Simulation summary

Formula, Case, Method, Remark, Result
a-GaZnO (Ga:Zn = 1:2), "O atom (bonded to 1 Ga and 3 Zn; 2.86 Å from the defect) at interstitial H (charge -1; as H on metal; nearest metals Zn at 1.6 Å, Zn at 1.7 Å, Zn at 2.9 Å, Ga at 3.0 Å and Zn at 3.2 Å)", HSE06 on r2SCAN geometries, such values missed their lab check; a learned potential made the glass; usually not the lowest form at this charge, ¹⁷O quadrupolar coupling constant C_Q -1.96 MHz
bare Cu(111) slab, "tetraisopropoxohafnium adsorbed on a full inhibitor layer of aniline (bound by aniline → C6H6N* + ½ H2; 5.4 per nm²), less one molecule per cell,, lateral cell area: 1.48 nm²", r2SCAN+rVV10, -, "d(O_mol···H_inh), shortest 2.35 angstrom; height of the precursor Hf atom above the topmost heavy atom of the undisturbed layer 3.5 angstrom; Bader charge of the adsorbate 0.00 e"
"GeH4 adsorbed on Si(111), with one H on each top Si atom", "coverage 0.87 per nm², intact", RPBE-D3//r2SCAN+rVV10, not checked against measurements, "adsorption energy, negative when adsorption is favourable -0.15 eV"
amorphous oxide with a metal composition of In:Ga:Zn = 4:2:3, "Ga atom (bonded to 4 O; 3.79 Å from the defect) at interstitial H (charge -1; as H on metal; nearest metals In at 1.8 Å, In at 2.0 Å, Ga at 2.1 Å, In at 2.6 Å and In at 3.5 Å)", r²SCAN, "such values missed their lab check; a learned potential made the glass; usually not the lowest form at this charge; the sign means little, as η is near 1", ⁷¹Ga quadrupole coupling constant (C_Q) -11.1 MHz; electric field gradient asymmetry parameter 0.94